| Compound | Symmetry | Case | Functional | Remark | Defect formation enthalpy ΔHf [eV] |
|---|---|---|---|---|---|
| orthorhombic MgCdZn2S4 (magnesium cadmium zinc sulfide) | Amm2 | neutral missing S atom (next to 2 Mg and 2 Zn), 32-atom cell, from the pure elements | LAK | doubtful: it includes the strain energy of another functional's geometry | 4.46 |